Simulation summary

Compound & Case & Functional & Remark & Bond cleavage energy at 0 K [eV] \\
\hline
gas-phase dissociation WF5(OiPr) → WF5 + OiPr & - & B2GP-PLYP-D3(BJ)//ωB97X-D3(BJ) & not checked against measurements & 4.25 \\
unimolecular decomposition of CoOF2(g) to CoF2(g) and O(g) & - & B2GP-PLYP-D3(BJ)//ωB97X-D3(BJ) & not checked against measurements & 2.42 \\
gas-phase dissociation WCl5(NHMe2) → WCl4(NHMe2) + Cl & - & ωB97M-V//ωB97X-D3(BJ) & not checked against measurements & 2.59 \\
the gas-phase dissociation Pd(hfac) → Pd + hfac & hfac: hexafluoroacetylacetonato & PBE0-D3(BJ)//ωB97X-D3(BJ) & not checked against measurements & 3.03 \\
gas-phase dissociation Zr(OMe) → Zr + OCH3 & - & PBE0-D3(BJ)//ωB97X-D3(BJ) & not checked against measurements; an atom's spin-orbit lowering may be too small & 4.71 \\
the gas-phase dissociation Mo(CO)2(NH3) → Mo(CO)2 + NH3 & - & PBE0-D3(BJ)//ωB97X-D3(BJ) & not checked against measurements; a ground state's spin is unsure & 1.23 \\
vapor-phase SnCl3(OH) splitting into neutral SnCl3 and OH fragments & - & CCSD(T)//ωB97X-D3(BJ) & not checked against measurements & 3.72 \\
unimolecular decomposition of VOCl3(g) to VCl3(g) and O(g) & - & PBE0-D3(BJ)//ωB97X-D3(BJ) & not checked against measurements & 5.22 \\